Crystal; Symmetry; System; lab value; Method; Result
FeIrSn; No. 216; -; -; r2SCAN; "density 10.97 g/cm³; energy above competing phases 112 meV/atom; cohesive energy 5.14 eV/atom; states at Fermi level 0.24 per eV per atom"
SrSnS2; No. 166; -; -; r2SCAN+rVV10; "density 4.30 g/cm³; energy above competing phases 101 meV/atom; cohesive energy 4.30 eV/atom"
zirconium monoarsenide (ZrAs); No. 63; -; -; r2SCAN; "density 7.01 g/cm³; energy above competing phases 281 meV/atom; cohesive energy 5.32 eV/atom; states at Fermi level 0.72 per eV per atom"
Na2Ta3Ru8In2Sn5; No. 123; -; -; r2SCAN+rVV10; "density 10.35 g/cm³; energy above competing phases 3 meV/atom; cohesive energy 5.51 eV/atom; states at Fermi level 0.21 per eV per atom"
Ba4Ni2Ir3In; No. 10; -; -; r2SCAN; "density 7.25 g/cm³; energy above competing phases 134 meV/atom; cohesive energy 4.30 eV/atom; states at Fermi level 0.78 per eV per atom"
cubic cesium lithium molybdate; -; -; -; r2SCAN+rVV10; "density 3.40 g/cm³; energy above competing phases 11 meV/atom; cohesive energy 5.15 eV/atom"
Lu6Zr13N20; No. 166; -; -; r2SCAN; "density 8.61 g/cm³; energy above competing phases 33 meV/atom; cohesive energy 6.96 eV/atom; states at Fermi level 0.23 per eV per atom"
LaNdCu2O2Se2; Pmma; -; -; HSE06; "density 6.93 g/cm³; energy above competing phases 1 meV/atom"
Ag2S; Fd-3m; -; "Ag2S (P21/c): cohesive energy 3.03 eV per atom (heats of formation); Ag2S (acanthite, P21/c): density 7.2 g/cm³ (printed as specific gravity)"; r2SCAN; "density 6.80 g/cm³; energy above competing phases 130 meV/atom; cohesive energy 2.89 eV/atom; states at Fermi level 0.03 per eV per atom"
LaPt3Be2; No. 191; -; -; r2SCAN; "density 13.14 g/cm³; energy above competing phases -39 meV/atom; cohesive energy 5.78 eV/atom; states at Fermi level 0.30 per eV per atom"
GaAl2Se3; No. 12; -; -; r2SCAN+D4; "density 3.95 g/cm³; energy above competing phases 61 meV/atom"
Zn2SnSiN4; Pmn21; -; -; r2SCAN; "density 5.90 g/cm³; energy above competing phases 21 meV/atom; cohesive energy 4.26 eV/atom"
adelite CaMg(AsO4)(OH); -; -; density 3.73 g/cm³ (adelite, natural mineral, specific gravity); r2SCAN; "density 3.71 g/cm³; energy above competing phases -18 meV/atom; cohesive energy 4.88 eV/atom"
TaMn6RuAs2; No. 99; -; -; r2SCAN; "density 8.61 g/cm³; energy above competing phases 78 meV/atom; cohesive energy 4.16 eV/atom; states at Fermi level 0.57 per eV per atom"
SrAl3; No. 194; -; -; r2SCAN; "density 3.19 g/cm³; energy above competing phases 43 meV/atom; cohesive energy 3.37 eV/atom; states at Fermi level 0.42 per eV per atom"
MnAl7Nb8O31F; No. 6; -; -; r2SCAN0; "density 4.42 g/cm³; energy above competing phases 29 meV/atom"
Sc31As10S30; No. 2; -; -; r2SCAN+rVV10; "density 3.51 g/cm³; energy above competing phases 39 meV/atom; cohesive energy 5.58 eV/atom; states at Fermi level 0.17 per eV per atom"
Fe2Ni3Al; P4/mmm; -; -; r2SCAN; "density 7.62 g/cm³; energy above competing phases 51 meV/atom; cohesive energy 4.73 eV/atom; states at Fermi level 0.46 per eV per atom"
Cu3AuTe2; No. 214; -; -; r2SCAN+rVV10; "density 9.34 g/cm³; energy above competing phases 154 meV/atom; cohesive energy 3.43 eV/atom"
Ca3IrC4; No. 12; no spin; -; r2SCAN+rVV10; "density 4.67 g/cm³; cohesive energy 5.92 eV/atom; states at Fermi level 0.223 per eV per atom"
SrZrB2S6; No. 148; -; -; r2SCAN; "density 2.88 g/cm³; energy above competing phases 97 meV/atom; cohesive energy 4.97 eV/atom"
Ni3PdPt6B; No. 63; -; -; r2SCAN; "density 16.26 g/cm³; energy above competing phases 61 meV/atom; cohesive energy 5.42 eV/atom; states at Fermi level 0.70 per eV per atom"
LaGaTe2; No. 11; -; -; r2SCAN+rVV10; "density 6.56 g/cm³; energy above competing phases 23 meV/atom; cohesive energy 4.33 eV/atom"
Ca8Sn; No. 139; -; -; r2SCAN; "density 2.17 g/cm³; energy above competing phases 82 meV/atom; cohesive energy 2.39 eV/atom; states at Fermi level 0.61 per eV per atom"
Ba24AuIn16P31; No. 1; -; -; r2SCAN; "density 4.76 g/cm³; energy above competing phases 19 meV/atom; cohesive energy 3.72 eV/atom"
Fe3B2; P4/mbm; -; -; r2SCAN; "density 7.11 g/cm³; energy above competing phases -2 meV/atom; cohesive energy 5.53 eV/atom; states at Fermi level 0.43 per eV per atom"
Na3W4O12; Im-3; -; -; r2SCAN; "density 7.33 g/cm³; energy above competing phases -2 meV/atom; cohesive energy 5.97 eV/atom; states at Fermi level 0.17 per eV per atom"
Ho3Rh2Si3; No. 63; -; -; r2SCAN; "density 8.70 g/cm³; energy above competing phases 4 meV/atom; states at Fermi level 0.46 per eV per atom"
FeNi15Zn4; No. 2; -; -; r2SCAN; "density 8.96 g/cm³; energy above competing phases 92 meV/atom; cohesive energy 4.05 eV/atom; states at Fermi level 0.96 per eV per atom"
Ni2RuRe3O11F; No. 38; -; -; PBE0; "density 8.33 g/cm³; energy above competing phases 75 meV/atom"
Cd2InAsTe2; No. 31; -; -; r2SCAN+rVV10; "density 5.74 g/cm³; energy above competing phases 23 meV/atom; cohesive energy 2.66 eV/atom"
Li2CaPr2B3ON3Te4; C2; -; -; r2SCAN+rVV10; "density 4.66 g/cm³; energy above competing phases 118 meV/atom; states at Fermi level 0.05 per eV per atom"